r2SCAN meta-GGA run on Al4As3Sb in Cm, (010) surface, 8.2 Å film finished: mean NN distance = 2.459 Å, distance between the top and bottom atomic planes of the slab = 7.108 Å, minimum distance between any two atoms = 2.416 Å
DFT (PBE) run on PbSe in Cmcm, freestanding sheet, 3 layers finished: valence band maximum below the vacuum level = 4.41 eV
DFT (PBEsol) run on (112̄0)-oriented MnZnTe₂ surface in R3m, 6.5 Å film (remark: not the ground state) finished: mean NN distance = 2.610 Å, distance between the top and bottom atomic planes of the slab = 4.758 Å, minimum distance between any two atoms = 2.573 Å
AM05 run on Hf₂ZrGeSi₂N₈ in C2 (remark: doubtful) finished: hole conductivity effective mass (directional harmonic mean) = 1.370 m0
DFT (PBE) run on Sc3In3GaN7 in Cm, neutral N vacancy (site 2 of 7), 42-atom cell (remark: doubtful) finished: M_tot per cell = 0.034 Bohr magnetons, highest spin moment of any atom = 0.004 Bohr magnetons
r2SCAN meta-GGA run on LaCuOSe in P4/nmm finished: calculated energy gap = 1.87 eV [expt.: band gap 2.82 eV (tetragonal, direct)]
DFT (PBE) run on (112̄0)-oriented Ga₃P₂As surface in P3m1, 3.9 Å film (remark: doubtful: it includes the strain energy of another functional's geometry) finished: surface energy per unit area = 0.51 J m⁻²
r2SCAN meta-GGA run on Cd5S4Se in Imm2 finished: calculated minimum direct band gap = 1.389 eV
SevenNet-0 (machine-learned potential) run on B2 CoTi in Pm3̄m finished: mean atomic volume = 13.2 Å³/atom
r2SCAN+D3(BJ) run on Al₈Se₅S₃ in P3m1, Sn incorporated on the Al sublattice (SnAl) (site 5 of 8), 1 in 24 finished: cell length a = 3.673 Å, unit-cell edge length c = 32.46 Å, average bond length at the dopant site (4 nearest neighbors) = 2.632 Å, per-atom volume change ΔV/V_0 = -0.006 %
HSE06@PBE run on (010)-oriented Ga₂Al₃P₄As surface in Cm, 3.9 Å film finished: CBM depth below vacuum = 3.47 eV
r2SCAN+rVV10 run on Sn2GeSi in Cm, (010) surface, 5.5 Å film (remark: doubtful: it includes the strain energy of another functional's geometry) finished: surface energy per unit area = 0.54 J m⁻²
DFT (PBE) run on (0001)-oriented CrSi2-type TaGe₂ surface, 9.1 Å film finished: mean NN distance = 2.615 Å, distance between the top and bottom atomic planes of the slab = 7.222 Å, minimum distance between any two atoms = 2.572 Å
MACE-MPA-0 (machine-learned potential) run on Ti₃NbN₄ in P4/mmm, neutral interstitial C atom (Cᵢ), 32-atom cell, from the pure elements finished: formation energy = 4.54 eV
SCAN run on (101̄0)-oriented GeHfO₄ surface in P6₃mc, 5.2 Å film finished: CBM depth below vacuum = 4.43 eV
MACE-MPA-0 (machine-learned potential) run on ZrTaC₂ in P4/mmm finished: highest Gamma-point phonon wavenumber of the calculated cell = 634.4 1/cm, mixing energy relative to TaC and ZrC in the Fm3̄m structure = -21.02 meV atom⁻¹
DFT (PBE) run on Ta₂AsP in Imm2, Hf incorporated on the Ta sublattice (HfTa) (next to 2 As and 4 P), 25% Hf finished: cell length a = 3.399 Å, lattice parameter b = 3.466 Å, unit-cell edge length c = 11.73 Å, average bond length at the dopant site (6 nearest neighbors) = 2.629 Å, per-atom volume change ΔV/V_0 = 3.288 %
PBE+D3(BJ) run on GeSSe in P2/m finished: mean spacing of neighbouring layers = 5.880 Å
PBE+D3(BJ) run on CdZn₄S₃Te₂ in R3m (remark: without LO-TO splitting) finished: ω_max(Γ) = 343 1/cm
DFT (PBEsol) run on Si, neutral interstitial H atom (Hᵢ), 32-atom cell finished: greatest distance moved by any host atom = 0.437 Å
SevenNet-0 (machine-learned potential) run on (010)-oriented Li₂GaAlO₄ surface in C2/m, 4.3 Å film finished: surface energy per unit area = 1.73 J m⁻²
rev-vdW-DF2 run on SnSc₂Te₄ in R3̄m, neutral Sn-site vacancy (VSn), 28-atom cell, from the pure elements finished: formation energy = 0.57 eV
PBE0@PBE run on ZrSiO₄ in I4₁/amd finished: calculated minimum direct band gap = 7.975 eV
PBE0@PBE run on GeSe2 in Fdd2 finished: calculated energy gap = 3.02 eV [expt.: GeSe2 (amorphous): optical gap 2.2 eV (optical absorption)]